First-principles data

Within MACE-MPA-0 (machine-learned potential), GaAl3N4 [C2/m] is found to have a formation energy of -0.93 eV/atom. Within r2SCAN, Be1 N2 O1 Sr3 [#123] is found to have a formation energy of -1.58 eV/atom. As3 B1 Ga3 N1 [#38] was studied in PBEsol, where its lowest optical phonon at the zone centre (negative if imaginary) equals 70.95 cm⁻¹. Within PET-OMat-S (machine-learned potential), Al1 Cu3 In2 O6 [#12] is found to have a shear modulus (Hill average) of 54.09 GPa, a Young's modulus (Hill average) of 143.2 GPa, a Poisson's ratio (Hill average) of 0.324, a longitudinal speed of sound in a polycrystal of 5.938 km/s, a transverse speed of sound in a polycrystal of 3.031 km/s and an elastic Debye temperature of 432.6 K. Within r2SCAN, LiAgPb2I6 [R3] (at 8 GPa) is found to have a change in volume of -20.25 %. Within r2SCAN, Cs3 F4 Tl1 [#160] (-1% (0001) biaxial strain) is found to have an energy relative to the unstrained cell of 0.538 meV/atom and a mean in-plane stress, positive in tension of -0.328 GPa. MgHg3Te4 [P3m1] was studied in B3PW91, where its calculated smallest direct gap equals 0.706 eV. HfZrS3Te [P3m1] was studied in vdW-DF2, where its volume equals 27.2 Å³/atom. Br6 P1 Rb1 [#12] (+1.5% (001) biaxial strain) was studied in HSE06, where its lattice constant a equals 11.36 Å, its lattice constant b equals 8.151 Å, its lattice constant c equals 8.542 Å, its density equals 3.220 g/cm³, its mean distance to the nearest neighbour equals 2.507 Å and its shortest distance from Br to its first shell of neighbours equals 2.332 Å. Within r2SCAN, NbOsBi [F-43m] is found to have a lowest optical phonon at the zone centre (negative if imaginary) of 160.7 cm⁻¹, a mean lattice thermal conductivity at 300 K of 13.47 W/(m K) and a mean lattice thermal conductivity at 300 K with a single isotope of each element of 13.53 W/(m K). Within r2SCAN, Hf1 O8 Si3 [#12] is found to have a calculated smallest direct gap of 4.122 eV. Within HSE12s, In2Te [P-3m1] is found to have a density of states within about 0.2 eV of the Fermi level of 0.289 states/eV per atom and a mean Fermi velocity of 8.289 10⁵ m/s. Pt2 Ru1 Zr3 [#123] was studied in r2SCAN, where its lattice constant a equals 3.251 Å, its lattice constant c equals 10.36 Å, its density equals 11.61 g/cm³, its mean distance to the nearest neighbour equals 2.844 Å and its mean distance from Zr to its 8 nearest neighbours equals 2.876 Å. Within PET-MAD-S 1.6+D3(BJ) (machine-learned potential), At6 F3 La1 Sc2 [#8] (remark: without LO-TO splitting) is found to have a highest zone-center phonon of 281 cm-1. Ga3AlAs2N2 [Cmm2] was studied in PET-OMAD-S (machine-learned potential), where its formation energy equals -0.28 eV/atom. Within PBEsol, Hf1 Mg2 Pd4 Sc1 Sr2 [#21] is found to have a lowest optical phonon at the zone centre (negative if imaginary) of 71.21 cm⁻¹.